Computed values

[PBE0-D3(BJ)//ωB97X-D3(BJ)] gaseous AlMe(vinyl), name: methyl(vinyl)aluminium (remark: not checked against measurements): vertical ionization potential = 7.11 eV, adiabatic ionization energy (AIE) = 6.25 eV, vertical electron affinity = 0.51 eV, adiabatic electron affinity = 0.90 eV, first VDE of the corresponding monoanion = 1.16 eV
[B2GP-PLYP-D3(BJ)//ωB97X-D3(BJ)] bond scission in a free Hf(NH₂)₄ molecule to form Hf(NH₂)₃ and NH₂ (remark: not checked against measurements): dissociation energy at 0 K = 4.59 eV
[ωB97M-V/C-PCM//B3LYP-D4] aqueous Ge-Si scission with HF as the etching species (Ge(OH)₂F-SiH₃ cluster for SiGe), explicit solvation by 3 further H2O, 1 mol dm⁻³ etchant, by an associative mechanism (remark: this method missed its lab check): ΔGRC relative to isolated reactants (T = 25 °C) = 21.3 kJ mol⁻¹, free energy of activation from the separated reactants to the first transition state at 25 °C (Ge–F bond formation with 2 hydrogen transfers) = 26.0 kJ mol⁻¹, ΔGIM relative to the sum of the isolated reactants (adduct intermediate, T = 25 °C) = 23.1 kJ mol⁻¹, Gibbs free energy of TS2 (Ge–Si bond cleavage with H transfer) relative to the separated reactants at 25 °C = 193.1 kJ mol⁻¹, free energy of the product complex with respect to the isolated reactants at 25 °C = 8.3 kJ mol⁻¹
[r2SCAN+rVV10//rev-vdW-DF2] SiH adlayer on the Si-terminated IrSi(011) surface (axes b < a < c), A = 1.57 nm² (remark: not checked against measurements; at best metastable in rev-vdW-DF2; lies above a mixture of thinner and denser layers in rev-vdW-DF2): average formation energy per adsorbate with respect to SiH₄ and H₂ gases, 11.4 adsorbates/nm² = -0.57 eV
[PBEsol] amorphous SiO₂ with 4.1 OH/nm², band of the symmetric Si-Cl stretch of Cl bonded to Si (mixed with the motion of the slab's own bonds; skeletal bend at Si bonded to three Cl and O; one mode per cell) at the reacting site after the step O-H* + SiCl4 → O-SiCl3* + HCl, simulation cell of 1.5 nm² (remark: not checked against measurements; one small patch, and a learned potential made the glass; the product may have lower forms; less sure, as it couples to atoms that were held; rough, from few k-points): IIR per cell (in-plane, x + y) = 77 km/mol
[harmonic transition-state theory on RPBE//rev-vdW-DF2] elementary step CH₃C(CH₂)CH₃* + * → CH₃C(CH₂)CH₂* + H* on Mo(111): log10 k_fwd (s⁻¹) at 200 °C = 11.7, log10 k_fwd (s⁻¹) at 300 °C = 11.9, log10 k_fwd (s⁻¹) at 400 °C = 12.1, log10 of the reverse rate constant in s⁻¹ at 300 °C, per site at unit coverages = 7.2, common logarithm of the reaction probability per molecule striking the surface from the gas at 300 °C = -4.1
[PBE0-D3(BJ)/SMD//B3LYP-D4 with no outer waters] aqueous conversion of [Hf(NCS)(OH)3(H2O)2] (distorted octahedral, singlet, ligand bound by 1 N) to [Hf(NCS)(OH)3(H2O)3] (pentagonal bipyramidal, singlet, ligand bound by 1 N), balanced by liquid water; ligand, in any protonation state: thiocyanate (remark: not checked against measurements): standard Gibbs energy change at 25 °C = 35.5 kJ mol⁻¹
[DD-PBE0 on r2SCAN geometries] cobalt interstitial in methylated silica glass (SiCOH) with two methyls per three silicon atoms, in the 0 charge state, mean over the most stable site of each cell (remark: not checked against measurements; the glass is a bond-switching model): solution energy relative to a free cobalt atom = -0.44 eV
[r2SCAN molecular dynamics] bare Ge(100) p(2x2) slab with tilted dimers, recoil ejection of Ge from the surface, kick along the outward normal to the Ge atom, which has 4 Ge-Ge bonds to the surface and lies 1.62 Å below the highest atom, 1.28 nm² cell at 0 K, one trajectory after a recoil of 9.06 eV: magnetic moment from the spin density inside the Ge's atomic spheres at a simulation time of 102.8 fs = 0.33 μB, magnetic moment from the spin density inside the Ge's atomic spheres at a simulation time of 125.41 fs = 0.54 μB, magnetic moment from the spin density inside the Ge's atomic spheres at a simulation time of 152.13 fs = 0.68 μB, magnetic moment from the spin density inside the Ge's atomic spheres at a simulation time of 189.4 fs = 0.72 μB, magnetic moment from the spin density inside the Ge's atomic spheres at a simulation time of 237.26 fs = 0.74 μB
[PBE0-D3(BJ)//ωB97X-D3(BJ)] vapor-phase elimination of atomic Cl from TaFCl₃ to give TaFCl₂ (remark: not checked against measurements; a ground state's spin is unsure): dissociation energy at 0 K = 4.33 eV
[r2SCAN] non-crystalline InGaZnO₄ formed by cooling at 270 kelvin per picosecond, O atom (bonded to 1 In and 2 Ga; 3.10 Å from the defect) at an O vacancy (charge 0; the missing O was bonded to 2 Ga and 1 Zn; nearest metals Zn at 1.6 Å, Ga at 1.8 Å, Ga at 1.8 Å, Zn at 3.2 Å and In at 3.4 Å) (remark: such values missed their lab check; a learned potential made the glass): C_Q (e²qQ/h) of ¹⁷O = 5.76 MHz, electric-field-gradient (EFG) asymmetry η = 0.17
[r2SCAN + Landauer transport] Ru_Si substitution at the Σ11 (113)[1-10] STGB in CaF2-type CoSi₂, 2.13 solutes per nm² of boundary (remark: this method missed its lab check on pure metals' clean boundaries; may not be converged): added area-specific resistance vs. the undoped boundary = -0.030 fΩ m², area-specific resistance = 1.96 fΩ m², average probability of electron reflection = 61.1 %, G/A (Landauer) = 0.3118 ×10¹⁵ S/m²
[transition-state theory on ωB97M-V//r2SCAN+rVV10] Si(100)-(2×1) with two H per dimer, one on each dimer atom, reaction HfCp(OMe)3 → Hf(C5H5)(OMe)2* + OMe* (opening one of the surface's Si-Si bonds; HfCp(OMe)3 = (cyclopentadienyl)trimethoxohafnium), cell footprint 1.18 nm², gas pressure set to 10 Pa (remark: r2SCAN+rVV10 missed its lab check on sticking probabilities; a lower path may exist; with estimated vibrations): log10(k/s⁻¹) from the adsorbed state at 250 °C = -8.0
[r2SCAN-D4//ωB97X-D3(BJ)] prereactive complex in the gas-phase abstraction reaction of MoF₅ with CH₃ forming MoF₄ and CH₃F, 2S+1 = 3 (remark: not checked against measurements): enthalpy at 298 K with respect to the infinitely separated reactants = -31.1 kJ mol⁻¹
[r2SCAN+rVV10] pristine cobalt (0001) substrate, surface Co atom (bonded to H and 9 Co; level with the adsorbate-free surface's top heavy atom; one of 2 alike) beside reacted B2H6 (split into B2H5 (on Co) and H (on Co)), adsorbate coverage of 1.19 per nm² (remark: other products may be lower): d(Co–H) = 1.71 Å, Co-Co bond length (min) = 2.38 Å, largest bond length d(Co–Co) = 2.48 Å
[BEEF-vdW on rescaled rev-vdW-DF2 geometries] subsurface Cl_i in CuAl₂(001) (θ phase, Al termination), 1.4 × 10¹⁴ Cl atoms/cm², most stable position down to a depth of 2.15 Å (remark: the same calculation in rev-vdW-DF2 missed its lab check on pure metals): ΔE_abs(Cl) vs. HCl(g) − ½ H₂(g) (< 0 exothermic) = 2.34 eV, energy with respect to surface-adsorbed Cl = 3.90 eV
[r2SCAN+rVV10] β-Si3N4(0001) with 6.0 NH2 and 6.0 NH per nm², band of the Si-N stretch of NH2 bonded to Hf and Si (mixed with the motion of the slab's own bonds; 4 modes per cell) at the reacting site after the step N-HfCl3* + NH3 → N-HfCl2(NH2)* + HCl (earlier: HfCl4 binds at N-H and loses Cl as HCl), 1.5 nm² cell (remark: the product may have lower forms; less sure, as it couples to atoms that were held): fraction of the band's vibrational character from the assigned motion = 40 %
[r2SCAN] polar orthorhombic (Pca21) ZrO2 with Sb on 12.5% of the cation sites and compensating vacancies on 3.12% of the O sites, stress-free, one quasi-random Zr28Sb4O62 cell, uniform polarization reversal with oxygen crossing the cation planes, through Pbcm (remark: the same calculation in r2SCAN+rVV10 missed its lab check; real films switch at far lower fields): intrinsic Ec from the steepest slope of the path (forward) = 15.0 MV/cm, intrinsic Ec from the steepest slope of the path (backward) = 13.2 MV/cm
[r2SCAN+rVV10] HfO₂ (Pca2₁) doped with Ce at 18.8% of the cation sublattice, 0 GPa, Hf₂₆Ce₆O₆₄ quasirandom supercell, single configuration: density = 9.740 g/cm^3, effective phonon frequency of the polar modes = 282 1/cm
[ωB97M-V/C-PCM//B3LYP-D4 with no outer waters] the aqueous equilibrium [Ni(H2O)6]²⁺ + HS⁻ ⇌ [Ni(HS)(H2O)5]⁺ + H2O, ligand, in any protonation state: sulfide (remark: the same calculation in ωB97M-V/SMD missed its lab check): log stability constant (log₁₀ K) at 25 °C = 10.6
[ωB97X-D3(BJ)] gaseous MnMe⁺, sextet, cation of: methylmanganese: ZPE correction = 0.944 eV, ω_min (harmonic) = 524 1/cm, highest harmonic vibrational frequency = 3166 1/cm
[r2SCAN+rVV10] methylated silica glass (SiCOH) with three Si atoms per methyl group (simulation cell Si₃₀C₁₀O₅₅H₃₀), one triplet O2 molecule, at rest in the deepest energy well of a single cell, centered 2.75 Å from the closest atom of the undisturbed matrix, with a closest contact of 2.55 Å between O and H (remark: the glass is a bond-switching model; the search can miss sites where the gas takes an electron or reacts): Bader charge q_mol of the molecule = -0.02 e, fraction of the gas-phase spin moment remaining localized on the molecule = 0.99, molecular bond length = 1.225 Å, Δr_max of the host atoms = 0.11 Å, glass-network distortion energy ΔE_dist = 0.00 eV
[HSE06 on r2SCAN geometries] amorphous In-Zn oxide (In:Zn = 1:5), Zn atom (bonded to 4 O; 3.89 Å from the defect) at an O vacancy holding two H (charge +2; as one H on metal and a hydroxyl; the missing O was bonded to 3 In; nearest metals In at 2.1 Å, In at 2.2 Å, In at 2.9 Å, Zn at 3.5 Å and In at 3.6 Å) (remark: such values missed their lab check; a learned potential made the glass): C_Q (e²qQ/h) of ⁶⁷Zn = 23.3 MHz
[r2SCAN+rVV10//rev-vdW-DF2] cyclo[CH(SiH)CHCHCHCH](a) → cyclo[CH(Si)CHCHCHCH](a) + H(a) step on a NiSi₂(111) slab with Si termination (remark: not checked against measurements): ΔE_rxn (species adsorbed separately) = 0.09 eV
[binary-encounter-Bethe (BEB) theory on Hartree-Fock orbitals with an ωB97M-V threshold] gaseous BH3(CO), name: carbonyltrihydridoboron (remark: not checked against measurements): total electron-impact ionization cross section at 200 eV = 4.46 Å², total electron-impact ionization cross section at 500 eV = 2.66 Å², total electron-impact ionization cross section at 1000 eV = 1.63 Å²
[r2SCAN] amorphous In-Ga-Zn-O (In:Ga:Zn = 5:1:6), O atom (neighbours In at 2.11 Å (which has 5 O), In at 2.17 Å (5 O), In at 2.20 Å (5 O); 2.7 Å from the defect) at interstitial H (charge -1; as H on metal; nearest metals Zn at 1.7 Å, In at 2.0 Å, In at 2.8 Å, In at 3.0 Å and Zn at 3.1 Å) (remark: not checked against measurements; a learned potential made the glass; usually not the lowest form at this charge; without the cell's charged background, about 0.2 eV higher per unit of positive charge; with the core hole its sign may differ): O 1s binding energy shift without final-state effects, relative to the O average in the defect-free film = -0.56 eV, initial-state O 1s core-level binding energy shift relative to the same atom in the defect-free structure = -0.50 eV
[r2SCAN-D4//PBE0-D3(BJ)] gas-phase reaction Rh(allyl)(CO)2 + NH3 → Rh(NH2)(CO)2 + propene (remark: not checked against measurements): enthalpy of reaction at 298 K = 104.1 kJ mol⁻¹
[r2SCAN-D4//ωB97X-D3(BJ)] the gas-phase dissociation B(AsH3) → B + AsH3 (remark: not checked against measurements): dissociation energy at 0 K = 0.48 eV
[ωB97M-V/C-PCM//B3LYP-D4] the aqueous cleavage of the In-As bond of In(OH)2(H2O)-AsH2 (a cluster model of InAs) by water, 3 further explicit waters, in pure water, hydrolysis (remark: this method missed its lab check; the change with temperature is unreliable; the metal has fewer neighbors than in many solids, so may react far more easily than its film; the metal may hold too few waters; ωB97M-V's barriers on metals are below measured ones): log10 k (Eyring, per bond, k in s⁻¹, 80 °C, pure water) = -4.0, log10 k (Eyring, per bond, k in s⁻¹, 160 °C, pure water) = -2.6
[rev-vdW-DF2] SiH₃OC(CH₃)(CHC(CH₃)(O)) on Ir(111) (remark: this method missed its lab check on binding energies; a lower, chelated state may have been missed): adsorption free energy in the harmonic approximation at 200 °C and 10 Pa = -0.11 eV, adsorption free energy in the harmonic approximation at 300 °C and 10 Pa = 0.18 eV, adsorption free energy in the harmonic approximation at 400 °C and 10 Pa = 0.48 eV
[optB88-vdW//rev-vdW-DF2] SiHF₃(ads) → SiHF₂(ads) + F(ads) on hexagonal MoSi₂(10-11) (Si termination) (remark: not checked against measurements; the surface itself rearranges; a pose with a barely broken bond is lower): ΔE_rxn (species adsorbed separately) = -0.01 eV
[r2SCAN] amorphous In-Ga-Zn-O (In:Ga:Zn = 2:1:1), O atom (bonded to 3 In and 1 Ga; 3.92 Å from the defect) at interstitial H (charge -1; as H on metal; nearest metals Zn at 1.6 Å, Ga at 1.8 Å, In at 3.0 Å, In at 3.2 Å and Zn at 3.3 Å) (remark: such values missed their lab check; a learned potential made the glass; usually not the lowest form at this charge): C_Q (e²qQ/h) of ¹⁷O = -1.20 MHz, electric-field-gradient (EFG) asymmetry η = 0.15